Calculated properties

amorphous InGaZnO_x (In/Ga/Zn molar ratio 1/3/6), O atom (bonded to 2 Ga and 1 Zn at 1.84 to 1.95 Å) (the lower in coupling of 2 such), defect-free, quenched sample 8
functional: r²SCAN
remark: such values missed their lab check; a learned potential made the glass
¹⁷O QCC (C_Q): 4.05 MHz
asymmetry parameter of the nuclear quadrupole interaction: 0.83

amorphous InGaZnO_x (In/Ga/Zn molar ratio 2/1/1), O atom (bonded to 2 In and 1 Ga; 3.79 Å from the defect) at an O vacancy with one H 3.1 Å away (charge -1; as H on metal; the missing O was bonded to 1 Ga and 2 Zn; the metals nearest to the vacant site are Zn at 1.6 Å, Ga at 1.6 Å, Zn at 2.2 Å, Zn at 2.6 Å and In at 3.3 Å)
functional: HSE06 on r²SCAN geometries
remark: such values missed their lab check; a learned potential made the glass; the structure isn't a minimum in HSE06; it may ionize in a larger cell; metals trap two of the electrons, and in HSE06 such forms are almost never as stable as charge +1
¹⁷O QCC (C_Q): 5.24 MHz

InGaZnO4 (amorphous), O atom (bonded to 1 In, 2 Ga and 1 Zn; to 2 Ga and 1 Zn without the defect; 2.47 Å from the defect) at an O vacancy with one H 2.2 Å away (charge -1; as H on metal; the missing O was bonded to 1 Ga and 2 Zn; the metals nearest to the vacant site are Zn at 1.6 Å, Ga at 1.7 Å, Zn at 1.7 Å, Zn at 2.7 Å and Zn at 3.3 Å)
functional: HSE06 on r²SCAN geometries
remark: such values missed their lab check; a learned potential made the glass; it may ionize in a larger cell; metals trap two of the electrons, and in HSE06 such forms are almost never as stable as charge +1
¹⁷O QCC (C_Q): 4.49 MHz

amorphous In-Zn oxide (In:Zn = 5:1), O atom (bonded to 4 In; 3.25 Å from the defect) at an O vacancy (charge 0; the missing O was bonded to 4 In; nearest metals In at 1.9 Å, In at 1.9 Å, In at 2.3 Å, In at 2.4 Å and In at 3.8 Å)
functional: r²SCAN
remark: such values missed their lab check; a learned potential made the glass; it may ionize in a larger cell
¹⁷O QCC (C_Q): 2.45 MHz
asymmetry parameter of the nuclear quadrupole interaction: 0.40

amorphous ternary oxide containing gallium and zinc in a mole ratio of 1 to 2, O atom (bonded to 1 Ga and 2 Zn; 3.32 Å from the defect) at an O vacancy with one H 3.9 Å away (charge -1; as H on metal; the missing O was bonded to 4 Zn; the metals nearest to the vacant site are Zn at 1.6 Å, Zn at 1.8 Å, Zn at 1.9 Å, Zn at 2.1 Å and Zn at 2.9 Å)
functional: LAK on r²SCAN geometries
remark: such values missed their lab check; a learned potential made the glass; it may ionize in a larger cell; metals trap two of the electrons, and in HSE06 such forms are almost never as stable as charge +1
¹⁷O QCC (C_Q): 5.14 MHz

In2O3 (amorphous), O atom (bonded to 4 In at 2.07 to 2.60 Å), defect-free, quenched sample 5
functional: r²SCAN
remark: such values missed their lab check; a learned potential made the glass
¹⁷O QCC (C_Q): -2.33 MHz
asymmetry parameter of the nuclear quadrupole interaction: 0.60

amorphous In-Ga-Zn oxide (In:Ga:Zn = 1:3:2), O atom (bonded to 3 Ga and 1 Zn; 2.70 Å from the defect) at an O vacancy with one H 3.6 Å away (charge -1; as H on metal; the missing O was bonded to 1 Ga and 3 Zn; the metals nearest to the vacant site are Zn at 1.2 Å, Ga at 1.6 Å, Zn at 2.4 Å, Ga at 3.0 Å and Ga at 3.5 Å)
functional: r²SCAN
remark: such values missed their lab check; a learned potential made the glass; metals trap two of the electrons, and in HSE06 such forms are almost never as stable as charge +1
¹⁷O QCC (C_Q): 2.94 MHz
asymmetry parameter of the nuclear quadrupole interaction: 0.32

amorphous InGaZnO_x (In/Ga/Zn molar ratio 5/1/3), O atom (bonded to 3 In; 3.51 Å from the defect) at an O vacancy with one H 2.4 Å away (charge -1; as H on metal; the missing O was bonded to 2 In, 1 Ga and 1 Zn; the metals nearest to the vacant site are In at 1.5 Å, In at 1.8 Å, Zn at 2.6 Å, Ga at 2.9 Å and Zn at 3.7 Å)
functional: LAK on r²SCAN geometries
remark: such values missed their lab check; a learned potential made the glass; it may ionize in a larger cell; metals trap two of the electrons, and in HSE06 such forms are almost never as stable as charge +1
¹⁷O QCC (C_Q): 5.15 MHz

amorphous ternary oxide containing indium and gallium in a mole ratio of 1 to 5, O atom (bonded to 2 In and 1 Ga; 3.69 Å from the defect) at interstitial H (charge -1; as a hydroxyl; nearest metals In at 2.5 Å, Ga at 2.6 Å, Ga at 2.6 Å, In at 3.0 Å and Ga at 3.2 Å)
functional: LAK on r²SCAN geometries
remark: such values missed their lab check; a learned potential made the glass; metals trap two of the electrons, and in HSE06 such forms are almost never as stable as charge +1
¹⁷O QCC (C_Q): 4.20 MHz

amorphous ternary oxide containing gallium and zinc in a mole ratio of 1 to 5, O atom (bonded to 1 Ga and 2 Zn; 2.43 Å from the defect) at an O vacancy (charge +2; the missing O was bonded to 4 Zn; nearest metals Zn at 2.0 Å, Zn at 2.2 Å, Zn at 2.6 Å, Zn at 2.9 Å and Zn at 3.3 Å)
functional: r²SCAN
remark: such values missed their lab check; a learned potential made the glass
¹⁷O QCC (C_Q): 4.49 MHz
asymmetry parameter of the nuclear quadrupole interaction: 0.47

amorphous InGaZnO_x (In/Ga/Zn molar ratio 5/1/6), O atom (bonded to 1 In and 3 Zn; 3.16 Å from the defect) at interstitial H (charge -1; as a hydroxyl; nearest metals Zn at 2.6 Å, In at 2.7 Å, Ga at 2.8 Å, Zn at 2.8 Å and In at 2.8 Å)
functional: LAK on r²SCAN geometries
remark: such values missed their lab check; a learned potential made the glass; it may ionize in a larger cell; metals trap two of the electrons, and in HSE06 such forms are almost never as stable as charge +1; the sign means little, as η is near 1
¹⁷O QCC (C_Q): 2.94 MHz

amorphous ternary oxide containing indium and zinc in a mole ratio of 1 to 1, O atom (bonded to 3 In and 1 Zn; to 3 In without the defect; 3.53 Å from the defect) at an O vacancy (charge 0; the missing O was bonded to 2 In and 2 Zn; nearest metals Zn at 1.7 Å, In at 1.8 Å, In at 2.1 Å, Zn at 2.3 Å and Zn at 3.0 Å)
functional: HSE06 on r²SCAN geometries
remark: such values missed their lab check; a learned potential made the glass
¹⁷O QCC (C_Q): -1.77 MHz